| Formula | Symmetry | System | Functional | Remark | Result |
|---|---|---|---|---|---|
| (101̄0) surface of AlN with one OH group bound to each outermost aluminum atom and one hydrogen atom to each outermost nitrogen atom | - | B atom (bonded to 3 Cl, and to O of the surface) of intact adsorbed BCl3, adsorbed at an areal density of 1.08/nm² | r2SCAN on r2SCAN+rVV10 geometries | the surface is metastable, as it has a lower form; a bond of the surface opens | ground-state QTAIM charge of B 2.14 e; Bader charge on B in the core-hole state, including the charge of the hole 1.11 e; core-hole-induced increase in the adsorbate's Bader electron count (overestimates CT) 0.41 |
| hexagonal BN | - | complex of a B-on-N antisite defect and a B-on-N antisite defect, at the measured lattice, charge -2, atom: B with 4 B at 1.58 to 1.90 Å, part of the defect | r²SCAN | - | B Bader charge q (ground state) 0.58 e; B Bader charge variation ΔQ with respect to the perfect lattice -1.64 e |
| MoSi₂ | No. 139 | B trapped at a vacancy of Mo, B coordination: 4 Si + 3 Mo | r²SCAN | - | net Bader charge of boron -2.23 e; boron atomic volume V from Bader partitioning 13.0 Å³ |
| Mo | No. 229 | cleavage through a sheet of interstitial B in the (100) plane, B coverage 2.52 atoms nm⁻² or 1 per 4 primitive 1×1 cells, no net cell charge, cleavage through a 1.58 Å interlayer gap, B on the relaxed free surface after separation | r²SCAN | r2SCAN probably overstates the clean faces' magnetism | net Bader charge of boron -0.92 e; shortest B-Mo interatomic distance 2.251 Å; vertical position of B with respect to the outermost host atom (positive outward) 0.69 Å |
| additional B atom in a-Ti₄₂Si₈N₅₀ | - | in one cell, at the most stable site, with nearby atoms N 1.43, N 1.46, Si 2.06, Ti 2.39, Ti 2.76 Å away | r²SCAN | a most stable site has a host atom moved to another place, and a lower one may have been missed; a learned potential made the glass | Bader effective charge of B 1.09 e; estimated boron partial volume v_B -0.3 Å³; maximum host-atom displacement (Ti atom) 2.57 Å |
| Zr | No. 194 | interstitial B atom, B at its preferred site, with 6 Zr in its coordination shell | r²SCAN | - | net Bader charge of boron -2.15 e; boron atomic volume V from Bader partitioning 15.9 Å³ |
| pristine β-Si₃N₄(0001) | - | B atom (bonded to 4 H and B; 1.8 Å above the adsorbate-free surface's top heavy atom) of intact adsorbed B2H6, adsorbed at an areal density of 0.67/nm² | r2SCAN on r2SCAN+rVV10 geometries | the surface is metastable, as it has a lower form; at best metastable, as a reacted form is lower | ground-state QTAIM charge of B 1.84 e; Bader charge on B in the core-hole state, including the charge of the hole -0.04 e; core-hole-induced increase in the adsorbate's Bader electron count (overestimates CT) 0.28 |
| interstitial B in amorphous Ru₇₂B₂₈ | - | seeded in the largest open-volume sites and relaxed, site-averaged | r²SCAN | a learned potential made the glass | Bader effective charge of B at the easiest hop's saddle, positive for electron loss 0.11 e; volume enclosed by the zero-flux surfaces around B at the lowest-barrier hop's saddle point 6.4 Å³; magnetic moment of B at the saddle point of the jump with the lowest migration barrier 0 μB; nearest-neighbor distance of B at the saddle point of the lowest-barrier hop 1.91 Å |